Simulation summary

formula & system & method & remark & result \\
\hline
InGaZnO4 with an amorphous structure & In atom (bonded to 6 O at 2.07 to 2.34 Å), defect-free, melt-quenched sample 2 & LAK on r²SCAN geometries & such values missed their lab check, which had only other elements; a learned potential made the glass & quadrupole coupling C_Q of ¹¹⁵In 194 MHz \\
In2O3 with an amorphous structure & In atom (bonded to 7 O; 3.97 Å from the defect) at an O vacancy holding one H (charge +1; as H on metal; the missing O was bonded to 3 In; nearest metals In at 1.6 Å, In at 2.2 Å, In at 2.4 Å, In at 3.1 Å and In at 3.8 Å) & r2SCAN meta-GGA & such values missed their lab check, which had only other elements; a learned potential made the glass; includes a lasting rearrangement of the glass & quadrupole coupling C_Q of ¹¹⁵In 224 MHz; field-gradient asymmetry η 0.37 \\
a-In–Ga–Zn–O with cation ratio In:Ga:Zn = 4:1:1 & In atom (bonded to 6 O; 2.35 Å from the defect) at an O vacancy holding one H (charge -1; as H on metal; the missing O was bonded to 2 In and 2 Ga; nearest metals Ga at 1.8 Å, Ga at 2.2 Å, In at 2.3 Å, In at 2.3 Å and Ga at 3.4 Å) & LAK on r²SCAN geometries & such values missed their lab check, which had only other elements; a learned potential made the glass; the structure isn't a minimum in HSE06; it may ionize in a larger cell; metals trap two of the electrons, and in HSE06 such forms are almost never as stable as charge +1 & quadrupole coupling C_Q of ¹¹⁵In -68 MHz \\
a-In–Ga–Zn–O with cation ratio In:Ga:Zn = 2:1:1 & In atom (bonded to 6 O; 3.95 Å from the defect) at an O vacancy holding one H (charge +1; as H on metal; the missing O was bonded to 2 Ga and 1 Zn; nearest metals Ga at 1.8 Å, Zn at 1.9 Å, Ga at 2.6 Å, Ga at 2.7 Å and Ga at 3.7 Å) & HSE06 on r²SCAN geometries & such values missed their lab check, which had only other elements; a learned potential made the glass & quadrupole coupling C_Q of ¹¹⁵In -139 MHz \\
a-In–Ga–Zn–O with cation ratio In:Ga:Zn = 1:2:1 & In atom (bonded to 6 O; 2.68 Å from the defect) at interstitial H (charge +1; as a hydroxyl; nearest metals Ga at 2.4 Å, In at 2.6 Å, In at 2.7 Å, In at 2.9 Å and In at 3.0 Å) & r2SCAN meta-GGA & such values missed their lab check, which had only other elements; a learned potential made the glass & quadrupole coupling C_Q of ¹¹⁵In -132 MHz; field-gradient asymmetry η 0.86 \\
amorphous In-Zn oxide (In:Zn = 2:1) & In atom (bonded to 6 O; 3.40 Å from the defect) at an O vacancy (charge +2; the missing O was bonded to 3 In; nearest metals In at 2.1 Å, In at 2.6 Å, In at 3.4 Å, In at 3.5 Å and In at 3.5 Å) & r2SCAN meta-GGA & such values missed their lab check, which had only other elements; a learned potential made the glass & quadrupole coupling C_Q of ¹¹⁵In -265 MHz; field-gradient asymmetry η 0.27 \\
a-In–Ga–Zn–O with cation ratio In:Ga:Zn = 4:2:3 & In atom (bonded to 5 O; 2.62 Å from the defect) at interstitial H (charge +1; as a hydroxyl; nearest metals Zn at 2.5 Å, In at 2.6 Å, Ga at 2.6 Å, In at 3.3 Å and Ga at 3.4 Å) & r2SCAN meta-GGA & such values missed their lab check, which had only other elements; a learned potential made the glass; includes a lasting rearrangement of the glass & quadrupole coupling C_Q of ¹¹⁵In 213 MHz; field-gradient asymmetry η 0.60 \\
amorphous In-Zn oxide (In:Zn = 5:1) & In atom (bonded to 5 O at 2.06 to 2.34 Å), defect-free, quenched sample 2 & LAK on r²SCAN geometries & such values missed their lab check, which had only other elements; a learned potential made the glass; the sign means little, as η is near 1 & quadrupole coupling C_Q of ¹¹⁵In -220 MHz \\
amorphous In-Ga oxide (In:Ga = 3:1) & In atom (bonded to 5 O and 1 H; to 6 O without the defect; 1.95 Å from the defect) at an O vacancy holding two H (charge 0; as two H on metals; the missing O was bonded to 2 In and 2 Ga; nearest metals Ga at 2.1 Å, In at 2.1 Å, Ga at 2.2 Å, In at 2.5 Å and Ga at 3.3 Å) & LAK on r²SCAN geometries & such values missed their lab check, which had only other elements; a learned potential made the glass & quadrupole coupling C_Q of ¹¹⁵In -204 MHz \\
amorphous In-Ga-O with In:Ga = 1:1 & In atom (bonded to 6 O; 3.42 Å from the defect) at an O vacancy holding one H (charge +1; as H on metal; the missing O was bonded to 3 In; nearest metals In at 2.0 Å, In at 2.1 Å, In at 2.5 Å, Ga at 3.2 Å and In at 3.5 Å) & r2SCAN meta-GGA & such values missed their lab check, which had only other elements; a learned potential made the glass & quadrupole coupling C_Q of ¹¹⁵In -430 MHz; field-gradient asymmetry η 0.48 \\
a-In–Ga–Zn–O with cation ratio In:Ga:Zn = 5:1:6 & In atom (bonded to 6 O at 2.14 to 2.32 Å), defect-free, melt-quenched sample 4 & r²SCAN with semicore states & such values missed their lab check, which had only other elements; a learned potential made the glass & quadrupole coupling C_Q of ¹¹⁵In -189 MHz \\
amorphous In-Ga-Zn oxide (In:Ga:Zn = 3:2:1) & In atom (bonded to 4 O; to 5 O without the defect; 3.03 Å from the defect) at an O vacancy holding two H (charge +2; as one H on metal and a hydroxyl; the missing O was bonded to 2 In, 1 Ga and 1 Zn; nearest metals Ga at 1.9 Å, Zn at 2.4 Å, In at 2.7 Å, In at 3.0 Å and In at 3.7 Å) & r2SCAN meta-GGA & such values missed their lab check, which had only other elements; a learned potential made the glass & quadrupole coupling C_Q of ¹¹⁵In -195 MHz; field-gradient asymmetry η 0.68 \\
a-In–Ga–Zn–O with cation ratio In:Ga:Zn = 3:1:2 & In atom (bonded to 6 O; 3.95 Å from the defect) at interstitial H (charge -1; as a hydroxyl; nearest metals Ga at 2.3 Å, In at 2.7 Å, In at 2.7 Å, Zn at 3.1 Å and In at 3.2 Å) & LAK on r²SCAN geometries & such values missed their lab check, which had only other elements; a learned potential made the glass; metals trap two of the electrons, and in HSE06 such forms are almost never as stable as charge +1; includes a lasting rearrangement of the glass & quadrupole coupling C_Q of ¹¹⁵In -248 MHz \\
a-In–Ga–Zn–O with cation ratio In:Ga:Zn = 3:1:1 & In atom (bonded to 5 O at 2.07 to 2.26 Å), defect-free, melt-quenched sample 1 & r²SCAN with semicore states & such values missed their lab check, which had only other elements; a learned potential made the glass & quadrupole coupling C_Q of ¹¹⁵In 205 MHz \\
a-In–Ga–Zn–O with cation ratio In:Ga:Zn = 1:3:2 & In atom (bonded to 5 O; to 6 O without the defect; 2.50 Å from the defect) at an O vacancy (charge +2; the missing O was bonded to 2 In and 1 Zn; nearest metals In at 2.2 Å, In at 2.5 Å, Zn at 2.7 Å, Ga at 3.4 Å and Ga at 3.5 Å) & HSE06 on r²SCAN geometries & such values missed their lab check, which had only other elements; a learned potential made the glass; includes a lasting rearrangement of the glass & quadrupole coupling C_Q of ¹¹⁵In -160 MHz \\